- Nb6Cu3Ag (space group Amm2, no. 38): SG4 density of electronic states g(E) within roughly 0.2 eV on either side of the Fermi level 0.620 states/eV per atom
- Ba2CuNiGe6 (space group Amm2, no. 38), at the lattice parameters of Ba2CuAgGe6: r²SCAN density of electronic states g(E) within roughly 0.2 eV on either side of the Fermi level 0.344 states/eV per atom